Ca3In2Al in Cmmm by PBEsol → DOS near EF (about ±0.2 eV) 0.433 states/eV per atom, G_VRH 22.23 GPa, VRH-averaged elastic modulus E 56.09 GPa, free-carrier plasma energy averaged over all directions 5.897 eV, directionally averaged resistivity–mean free path product 12.55 10⁻¹⁶ Ω m², ν (Hill average) 0.262
rhombohedral SnRh3Sr2 in R-3m by HSE06 → DOS near EF (about ±0.2 eV) 0.399 states/eV per atom